Compound; Case; Method; Remark; Result
a-SiO2, surface OH number density = 4.1 per nm²; etch step (*O)2Si(OH)2 + H2O(g) + H2O(g) → (*O)Si(OH)3 + *OH + H2O(g) (H2O breaking the Si-O back bond, with a second H2O as the proton's relay), Si site with initial Si–O bond lengths of 1.60, 1.63, 1.64 and 1.64 Å, cell area 1.45 nm²; ωB97M-V//r2SCAN+rVV10 with a CCSD(T) cluster correction; "not checked against measurements; one patch of a glass that a learned potential made; one site of one small amorphous model; the surface is metastable, as it has a lower form"; co-adsorption energy of both molecules before reaction (negative if bound) -1.22 eV
Si(100)-(2×1), with one H on each dimer atom; "etch step (*Si)SiF3 + HF(g) + H2O(g) → *SiH + H2O(g) + SiF4(g) (HF breaking the last Si-Si back bond, with H2O as the proton's relay; once the site has reacted with 2 HF), 1.18 nm² cell"; ωB97M-V//r2SCAN+rVV10 with a CCSD(T) cluster correction; not checked against measurements; "co-adsorption energy of both molecules before reaction (negative if bound) -0.77 eV; reaction energy (from the separated reactants to the separated products) -1.54 eV; reaction energy (from the separated reactants to the adsorbed products, before desorption) -2.02 eV; desorption energy of both gaseous products 0.49 eV"
β-Si3N4(0001) with 6.0 OH and 6.0 NH per nm²; etch step (*N)2(*NH)SiF + HF(g) + NH3(g) → (*N)(*NH)SiF2 + *NH + NH3(g) (HF breaking the Si-N back bond (to *N), with NH3 as the proton's relay), 1.50 nm² cell; HSE06-D3(BJ)//r2SCAN+rVV10; "not checked against measurements; the surface is metastable, as it has a lower form"; "co-adsorption energy of both molecules before reaction (negative if bound) -1.30 eV; reaction energy (from the separated reactants to the separated products) 0.07 eV; reaction energy (from the separated reactants to the separated products, at the best site found) -0.10 eV; reaction energy (from the separated reactants to the adsorbed products, before desorption) -0.35 eV"